Simulation summary

rev-vdW-DF2 gives ReF$_{6}$ (space group R-3, #148) (at 4 GPa) a magnetization M of 0.14 μB/atom.
DFT-PBEsol gives Sb$_{2}$S$_{3}$ (space group R-3c, #167) (at 1 GPa) (remark: doubtful: it relaxed to a cell whose proportions differ from the given one's by over 8%) an E$_{onset}$ (α = 10 μm⁻¹) of 1.233 eV, a reflectivity at 589 nm of 51.80 %, an index of refraction at 589 nm of 4.555, a 589 nm extinction coefficient of 2.635, an index of refraction at 193 nm of 1.269 and a 193 nm extinction coefficient of 1.798. Measurements on Sb2S3 (Pnma) at ambient pressure find a refractive index of 3.308 (at 1550 nm, crystalline state, ellipsometry).
DFT-r2SCAN predicts that rhombohedral CsIrS₂ (cesium iridium sulfide) (space group R3m) has a mean atomic volume of 22.5 Å^3/atom.
DFT-r2SCAN gives LaPdZn (space group Pnma, #62) (+2% uniaxial strain along [001]) a mean density of states in a window of roughly ±0.4 eV centred on E$_{F}$ of 0.611 states/eV per atom, a strain energy per atom of 0.571 meV/atom and a uniaxial stress (+ tensile, − compressive) of 0.573 GPa.
DFT-PBEsol predicts that PtPd$_{3}$Fe$_{4}$ (space group I4/mmm, #139) (spins alternating (001) planes) has a theoretical VBM–CBM gap of 0.00 eV.
DFT (LDA) gives Sn2PtTe6 (space group P-3m1) (-1.2% biaxial strain in the (10-10) plane) a mean density of states in a window of roughly ±0.2 eV centred on E$_{F}$ of 0.415 states/eV per atom.
DD-RSH-CAM gives C$_{6}$H$_{2}$F$_{4}$ (space group P2$_{1}$/c, #14) (at 6 GPa) a theoretical minimum direct band gap of 7.189 eV.
PET-OMat-S (machine-learned potential) predicts that Ti$_{3}$Ni$_{4}$ (space group I4/mmm, #139) (on the lattice of Ti3Pd4) has a Voigt–Reuss–Hill shear modulus of 34.18 GPa, a Hill-averaged Young's modulus of 83.66 GPa, an elastic stiffness coefficient c$_{11}$ of 87.89 GPa, an elastic stiffness coefficient c$_{12}$ of 39.24 GPa, an elastic stiffness coefficient c$_{13}$ of 29.83 GPa and an elastic stiffness coefficient c$_{33}$ of 82.21 GPa.
DFT-HSE06 predicts that Rh$_{3}$NiAl$_{4}$ (space group P4/mmm, #123) has an elastic stiffness coefficient c$_{33}$ of 354.7 GPa, an elastic stiffness coefficient c$_{44}$ of 124.1 GPa, a Poisson's ratio (Voigt–Reuss–Hill average) of 0.270, a polycrystalline longitudinal sound velocity of 6.774 km s⁻¹, a S-wave velocity of the polycrystalline material of 3.801 km s⁻¹ and a Debye temperature derived from elastic moduli of 538.9 K.
TM gives Fe2PdMn6 (space group C2/m) (remark: not the ground state; doubtful) a mean density of states in a window of roughly ±0.2 eV centred on E$_{F}$ of 1.091 states/eV per atom, a spin polarization near E$_{F}$ of 5.73 % and a largest on-site spin moment of 2.455 μB.
DFT-PBEsol predicts that CuAl2-type In2Cu (space group I4/mcm) has a mean atomic volume of 19.0 Å^3/atom.
DFT (LDA) predicts that MnB$_{2}$ (space group P6/mmm, #191) (+1.2% uniaxial strain along [0001]) has a mean density of states in a window of roughly ±0.4 eV centred on E$_{F}$ of 0.320 states/eV per atom, a largest on-site spin moment of 1.949 μB, a magnetocrystalline anisotropy K per atom (K > 0 for an easy axis) of -0.032 meV/atom, a magnetocrystalline anisotropy energy density (positive for an easy axis) of -0.712 MJ/m³, an atomic orbital magnetic moment (most magnetic element) of 0.006 μB and a strain energy per atom of 1.005 meV/atom. As measured, unstrained MnB2 (P6/mmm) has an ordered moment of 2.6 μB (for Mn, 77 K).
LDA+SOC predicts that Co$_{2}$CuAl (space group P4/mmm, #123) has a mean density of states in a window of roughly ±0.2 eV centred on E$_{F}$ of 1.220 states/eV per atom, a largest on-site spin moment of 0.861 μB and a maximum absolute site-resolved orbital moment m$_{orb}$ of 0.056 μB.
DFT-HSE06 predicts that Fe$_{2}$PtPdNi$_{2}$ (space group P4/mmm, #123) (remark: doubtful: it relaxed to a cell whose proportions differ from the given one's by over 8%) has a mean atomic volume of 13.1 Å^3/atom.
r2SCAN+rVV10 predicts that V₂ReS₆ (space group Cm) (+1.5% uniaxial strain along [010]) has a mean density of states in a window of roughly ±0.2 eV centred on E$_{F}$ of 0.410 states/eV per atom, a strain energy per atom of 2.301 meV/atom and a uniaxial stress (+ tensile, − compressive) of 2.876 GPa.
DFT-PBEsol gives CuCo$_{5}$ (space group Cmmm, #65) (remark: doubtful) a largest on-site spin moment of 1.640 μB.
DFT-HSE06 predicts that MgSrCaFeO$_{6}$ (space group F-43m, #216) has a mean density of states in a window of roughly ±0.2 eV centred on E$_{F}$ of 0.239 states/eV per atom, a spin polarization near E$_{F}$ of -100 % and a largest on-site spin moment of 2.587 μB.
GW (G0W0@PBEsol) gives Cd$_{3}$ZnSe$_{3}$Te (space group Pm, #6) a theoretical minimum direct band gap of 1.299 eV.
DFT-HSE06 predicts that Rb$_{2}$InGaAs$_{2}$O (space group Cm, #8) (at 1 GPa) has a maximum first-shell Rb–neighbour separation r$_{max}$ of 3.078 Å and a volume change of -3.301 %.
M11 predicts that PbLaAlS4 (space group P21/m) has a theoretical minimum direct band gap of 7.928 eV.
PET-OMat-S (machine-learned potential) gives CaYLi$_{2}$In$_{2}$ (space group P-3m1, #164) a lowest optical phonon frequency at Γ (imaginary shown as negative) of 72.12 cm^-1.
DFT-PBEsol predicts that Nb2Fe3Mo (space group R-3m) has a heat of formation of -0.11 eV per atom.
HSE06+D3 predicts that Ga3AlSe2S2 (space group P3m1) (+2.4% uniaxial strain along [1-100]) has a lattice parameter a of 3.727 Å, a c of 16.14 Å, a calculated density of 3.976 g cm⁻³, an average nearest-neighbor distance of 2.392 Å, a minimum first-shell coordination distance d$_{min}$ of Al of 2.335 Å and a maximum first-shell Al–neighbour separation r$_{max}$ of 2.497 Å.
PBE0-1/3 gives PbZrO3 (space group R-3) a theoretical VBM–CBM gap of 5.16 eV.